First-principles data

Task: estimate the r²SCAN result for a (11-22)-oriented surface of hexagonal Sn3GaZr5 (P63/mcm, No. 193).
Answer: surface formation energy 1.62 J/m²

Q: What does r2SCAN+rVV10 give for a (011)-oriented surface of orthorhombic Hf2LaF11 (Ibam, No. 72)?
A: The surface formation energy is 0.69 J/m².

Q: What does r²SCAN give for a (105)-oriented surface of orthorhombic Ti3CN2 (Immm, No. 71)?
A: The surface formation energy is 1.91 J/m².

Q: What does r²SCAN give for a (121)-oriented surface of orthorhombic OsTaZr (Imma, No. 74)?
A: The surface formation energy is 2.72 J/m².